DFT results

r²SCAN+D3(BJ)-ATM gives Si8C7Ge in Pmm2, orthorhombic a density of states N(E) averaged over approximately EF ± 0.4 eV of 0.062 states/eV per atom. DD-r²SCANH gives Al5P3As2 in C2 a theoretical largest Eg near the Fermi energy of 2.451 eV and a theoretical gap between the highest occupied and lowest unoccupied levels of 2.451 eV. PBEsol gives Ru4Ni (010) in Immm, orthorhombic (t_film = 3.7 Å) a density of states N(E) averaged over approximately EF ± 0.2 eV of 1.775 states/eV per atom. r²SCAN predicts that Rb2KTaNb2O9 in P3m1, trigonal has an atomic volume of 13.3 Å³/atom. PBEsol+D3(BJ) gives the neutral Al(Ga) defect in GaAl3P4 in Pmm2, orthorhombic (32-atom supercell under -0.75% (100) biaxial strain ({110} of the parent cubic lattice)) an optical absorption threshold at 10 per micron of 3.188 eV, a reflectivity R(λ = 589 nm) of 29.73 %, a refractive index at 589 nm of 3.398, an imaginary refractive index (589 nm) of 0.007, a refractive index at 193 nm of 0.953 and an imaginary refractive index (193 nm) of 2.656. N12 gives Cu substituting for Cd in Mg2CdZnS4 in I-42m (1 in 4) a total spin magnetic moment of the cell of 1 μ_B and a maximum local spin moment of 0.339 μ_B. r²SCAN+D3(BJ)-ATM gives SrIn2P2 in R-3m, rhombohedral a ΔHf of -0.79 eV per atom. HSE06 predicts that a neutral Mg-on-Ag antisite in BaMg6Ag2 in P4/mmm (36-atom cell) has a density of states N(E) averaged over approximately EF ± 0.4 eV of 0.439 states/eV per atom.